Simulation summary

Compound  Case  Theory  Remark  ¹⁷O isotropic hyperfine coupling constant [MHz]  Smallest-magnitude principal value of the ¹⁷O hyperfine tensor [MHz]  Intermediate-magnitude principal value of the ¹⁷O hyperfine tensor [MHz]  Principal ¹⁷O hyperfine coupling constant of largest magnitude [MHz]
amorphous InGaZnO$_{4}$ with a low mass density of 5.24 g cm⁻³  O atom (neighbours Ga at 1.96 Å (which has 5 O), In at 2.07 Å (5 O), In at 2.08 Å (4 O); 3.39 Å from the defect) at an O vacancy (charge +1; the missing O was bonded to 2 In and 1 Ga; nearest metals In at 1.9 Å, In at 2.0 Å, Ga at 2.1 Å, Ga at 2.9 Å and In at 3.5 Å)  LAK on r2SCAN geometries  not checked against measurements; a learned potential made the glass; this form is never the stable one in HSE06  -66.3  -55.2  -55.7  -87.9